Q: What does DFT (PBEsol) give for Zr3Ti3Sn2Si [P-62m]?
A: The elastic constant C33 is 160.6 GPa, the elastic constant C44 is 91.83 GPa and the Poisson's ratio (Hill average) is 0.266.

Task: estimate the DFT (PBEsol) result for tetragonal LaPd2GaGe [P4/nmm].
Answer: elastic constant C33 151.7 GPa, elastic constant C44 44.56 GPa, Poisson's ratio (Hill average) 0.388, longitudinal speed of sound in a polycrystal 4.250 km/s, transverse speed of sound in a polycrystal 1.820 km/s and elastic Debye temperature 229.6 K

Task: estimate the DFT (PBEsol) result for Mg3Y2Sc [P4/mmm].
Answer: elastic constant C33 57.12 GPa, elastic constant C44 43.15 GPa and Poisson's ratio (Hill average) 0.290

Task: estimate the r2SCAN meta-GGA result for trigonal CsKTeSe [P3m1].
Answer: elastic constant C33 17.50 GPa, elastic constant C44 8.45 GPa, Poisson's ratio (Hill average) 0.288, longitudinal speed of sound in a polycrystal 2.503 km/s, transverse speed of sound in a polycrystal 1.365 km/s and elastic Debye temperature 127.6 K

Q: What does DFT (PBEsol) give for tetragonal TiNbGe [I4/mmm]?
A: The elastic constant C33 is 319.5 GPa, the elastic constant C44 is 57.98 GPa and the Poisson's ratio (Hill average) is 0.378.

Task: estimate the DFT (PBEsol) result for tetragonal TaNb2C3 [P4/nmm].
Answer: elastic constant C33 740.0 GPa, elastic constant C44 177.5 GPa, Poisson's ratio (Hill average) 0.224, longitudinal speed of sound in a polycrystal 7.842 km/s, transverse speed of sound in a polycrystal 4.676 km/s and elastic Debye temperature 693.1 K

Task: estimate the DFT (PBEsol) result for hexagonal Mg3Y3RhPd2 [P-62m].
Answer: elastic constant C33 100.8 GPa, elastic constant C44 35.57 GPa, Poisson's ratio (Hill average) 0.353, longitudinal speed of sound in a polycrystal 4.455 km/s, transverse speed of sound in a polycrystal 2.124 km/s and elastic Debye temperature 258.7 K

Task: estimate the DFT (PBEsol) result for rhombohedral SrLa2ZrO6 [R3].
Answer: elastic constant C33 117.3 GPa, elastic constant C44 45.50 GPa, highest zone-centre vibration of the computed cell 613.0 cm⁻¹, Poisson's ratio (Hill average) 0.313, longitudinal speed of sound in a polycrystal 5.453 km/s and transverse speed of sound in a polycrystal 2.846 km/s